First-principles data

Q: What does HSE give for Sn-site Bi in free-standing 1T-SnS$_{2}$ single layer (remark: a lower bound, as the guest's own compounds aren't counted; not checked against measurements)?
A: The defect formation energy in the neutral charge state, Sn-rich limit, elemental solid Bi reference is 1.64 eV and the defect formation energy in the neutral charge state, S-rich limit, elemental solid Bi reference is 0.28 eV.